{"compound": "AlB2-type titanium diboride", "space_group": "P6/mmm, No. 191", "system": "Br at the B position (Br_{B}), sublattice concentration 1/16", "method": "WC", "remark": "doubtful: it includes the strain energy of another functional's geometry", "substitution energy E_sub [eV]": 9.74}
{"compound": "Pb5S3SeTe", "space_group": "Imm2", "method": "r2SCAN+rVV10+SOC", "remark": "doubtful: it includes the strain energy of another functional's geometry", "formation energy per atom [eV per atom]": -0.53}
{"compound": "Hg₃ZrS₂Cl₆", "space_group": "P2₁/c, No. 14", "system": "neutral Cl-on-S antisite defect (Cl_{S}), 48-atom supercell, referenced to the pure elements", "method": "DFT-HSE06", "remark": "doubtful: it includes the strain energy of another functional's geometry", "formation energy [eV]": 1.19}
{"compound": "Nb₇Mo₅", "space_group": "Cmmm, No. 65", "system": "W at the Mo position (W_{Mo}) (next to 4 Mo and 4 Nb), sublattice concentration 1/10", "method": "optB88-vdW", "electronic DOS in a window of about ±0.4 eV centered on the Fermi energy [states/eV per atom]": 0.831}
{"compound": "BaRhBiO₆", "space_group": "P312, No. 149", "system": "neutral interstitial Bi (Biᵢ), 27-atom supercell, referenced to the pure elements", "method": "MACE-MPA-0 (machine-learned potential)", "formation energy [eV]": -2.05}
{"compound": "In7GaTe2Se6", "space_group": "Pm", "system": "neutral Se vacancy (site 3 of 6), 32-atom cell, from the pure elements", "method": "rVV10", "formation energy [eV]": 2.31}
{"compound": "La2Pd4GaAs3", "space_group": "C222", "method": "MS-PBEl", "electronic DOS in a window of about ±0.4 eV centered on the Fermi energy [states/eV per atom]": 0.449}
{"compound": "LiCrGe₂O₆", "space_group": "C2/c, No. 15", "method": "HSE12", "net magnetization [μB/atom]": 0.30}
{"compound": "YAu₄", "space_group": "C2/m, No. 12", "system": "(100) surface, t_film = 10.0 Å", "method": "r2SCAN+SOC", "remark": "doubtful: it includes the strain energy of another functional's geometry", "specific surface energy [J/m2]": 1.32}
{"compound": "ilmenite-type zinc metasilicate", "system": "Na at the Zn position (Na_{Zn}), sublattice concentration 1/8", "method": "DFT-PBEsol", "total magnetic moment per cell [μB]": 1, "maximum local spin moment [μB]": 0.055}
{"compound": "BaSrSnO₄", "space_group": "Cmcm, No. 63", "system": "La at the Sr position (La_{Sr}), sublattice concentration 1/6", "method": "optB88-vdW", "remark": "doubtful: it includes the strain energy of another functional's geometry", "substitution energy E_sub [eV]": -0.21}
{"compound": "YScO₃ (yttrium scandate)", "space_group": "Pnma, No. 62", "system": "Re at the Sc position (Re_{Sc}), sublattice concentration 1/8", "method": "DFT-HSE06", "calculated widest gap in the density of states around EF [eV]": 2.213, "calculated energy separation between the highest filled and lowest empty states [eV]": 1.820, "total magnetic moment per cell [μB]": 2, "measured": "YScO3 (phase not stated): band gap = 5.8 eV (film, co-sputtered on Ge)"}
{"compound": "1T-vanadium disulfide", "space_group": "P3̄m1, No. 164", "system": "Sb at the vanadium position (Sb_{V}), sublattice concentration 1/9", "method": "HSE06+D3(BJ)", "electronic DOS in a window of about ±0.4 eV centered on the Fermi energy [states/eV per atom]": 0.108, "spin polarisation in the vicinity of the Fermi level [%]": 84.47, "total magnetic moment per cell [μB]": 9, "maximum local spin moment [μB]": 1.416}
{"compound": "CaLaS₂", "space_group": "P4/mmm, No. 123", "method": "SCAN+rVV10", "electronic DOS in a window of about ±0.2 eV centered on the Fermi energy [states/eV per atom]": 0.300, "⟨vF⟩ [10⁵ m/s]": 7.663}
{"compound": "ordered TaW₀.₅Mo₁.₅N₂", "space_group": "P4mm, No. 99", "system": "(110) surface, t_film = 4.2 Å", "method": "DFT-r2SCAN", "specific surface energy [J/m2]": 2.19}
{"compound": "Nb₂MoCo", "space_group": "Fm3̄m, No. 225", "system": "(110) surface, t_film = 6.6 Å", "method": "HISS", "remark": "doubtful", "work function Φ [eV]": 4.55}